DFT results

Task: estimate the PBE0-D3(BJ)/SMD//B3LYP-D4 result for the oxidation of the Si-Si bond in the silicon cluster model SiH₂(SiH₃)-SiH₃ by aqueous H₂O₂/NH₃ (3 extra waters included explicitly, relative to the preassociated etchant at 1 M, multistep oxidation path) (remark: this method missed its lab check; the change with temperature is unreliable).
Answer: log10(k_Eyring/s⁻¹) per bond at 80 °C with 1 mol/L pre-associated etchant -0.3

Task: estimate the r2SCAN+rVV10 result for a rearranged form of amorphous SiO2 with OH, after adsorbing 4.1 HF per nm² (1.45 nm² cell) (remark: a rebuilt layer, which a real surface needn't reach; one patch of a glass that a learned potential made).
Answer: pre-modification mean Bader charge of surface O that becomes bonded to 1 added H -1.58 e, ⟨q_Bader⟩ after modification, surface O coordinated by 1 added H -1.39 e, mean interatomic distance, prior to modification, along the O–Si back bonds that stay intact, for surface O binding 1 added H 1.628 angstrom and mean bond distance from surface O carrying 1 added H to its back-bonded Si neighbours, intact bonds, after modification 1.618 angstrom